Computed values

We ran r2SCAN+rVV10 on a short-circuited Ag(001)/PbZr0.5Ti0.5O3(001)/Ag(001) capacitor with a tetragonal P4mm film (16 cation planes thick, ending in (Zr,Ti)O2 below and PbO above, ordered alloy, fcc Ag strained to fit the film, single domain, polarized toward the top interface) (remark: not checked against measurements) and found that its out-of-plane zero-field polarization of the structure at the film center is 79.7 μC cm⁻², its mid-film strain along the film normal, referenced to bulk with identical in-plane lattice constants is -0.4 % and its mean bulk cation–anion polar displacement along the out-of-plane direction is 0.42 Å.